Simulation summary

Q: What does r2SCAN give for BaMgSbH (space group P4/nmm)?
A: The mean electron effective mass is 0.45 electron masses.

Q: What does GAM give for Zn5In2Se8 (space group I-4m2)?
A: The mean electron effective mass is 0.12 electron masses.

Q: What does r2SCAN+D3(BJ) give for CuCdGaS3 (space group Cm) (P1 order with 57% unlike pairs)?
A: The mean electron effective mass is 0.15 electron masses.

Q: What does SCAN+rVV10 give for SnPtS4 (space group C2/m)?
A: The mean electron effective mass is 0.61 electron masses.

Q: What does HSE06 give for SrPb5Te6 (space group C2/m)?
A: The mean electron effective mass is 0.17 electron masses.

Task: estimate the HLE17 result for YAB (YAl3B4O12) (remark: doubtful).
Answer: mean electron effective mass 4.79 electron masses

Q: What does HSE06 give for Zn4SeTe2S (space group Cm) (+1.6% uniaxial strain along [001])?
A: The mean electron effective mass is 0.16 electron masses.

Q: What does r2SCAN+D4 give for C2H8N4O3 (space group P21/c) (at 0.5 GPa)?
A: The mean electron effective mass is 2.85 electron masses.

Q: What does r2SCAN+D3(BJ) give for CO2-III (space group Cmce) (+1.2% uniaxial strain along [100])?
A: The mean electron effective mass is 0.71 electron masses.

Task: estimate the PBEsol result for ordered AlP0.4As0.2Sb0.4 (space group P1) (remark: doubtful: it relaxed to a cell whose proportions differ from the given one's by over 8%).
Answer: mean electron effective mass 0.32 electron masses

Q: What does r2SCAN+D4 give for C2H7N3O2 (space group P-1)?
A: The mean electron effective mass is 3.25 electron masses.

Q: What does rVV10 give for C8H12P4 (space group P-1)?
A: The mean electron effective mass is 1.65 electron masses.

Q: What does HSE06 give for Cd3MnS3Se (space group Amm2)?
A: The mean electron effective mass is 0.16 electron masses.

Task: estimate the r2SCAN result for CaAgTeBr (space group R-3m) (on the lattice of CaAgTeI).
Answer: mean electron effective mass 0.31 electron masses

Task: estimate the rVV10 result for C8H26Al2N4 (space group P-1) (at 1.5 GPa).
Answer: mean electron effective mass 1.09 electron masses

Q: What does rev-vdW-DF2 give for Li2TiBr6 (space group P-31m) (remark: doubtful)?
A: The mean electron effective mass is 3.02 electron masses.